Calculations on orthorhombic PdTi₂BaAs₄ [Pbcm, #57] with DFT-r2SCAN yield a density of 6.03 g/cm³, a cohesive energy of 4.30 eV/atom and a states at Fermi level of 0.31 per eV per atom. Calculations on tetragonal Cu₂PbO₄ [I4₁/a, #88] with DFT-r2SCAN yield a shear modulus of 59 GPa and a Young's modulus of 156 GPa. With DFT-r2SCAN, we obtain for monoclinic Pd₂CoZr [Pc, #7] (remark: the magnetic order is undecided) a magnetic moment of 0.2 μB per atom. With r²SCAN+rVV10, we obtain for Al2TeS5 [P1] a formation energy of -0.7 eV per atom.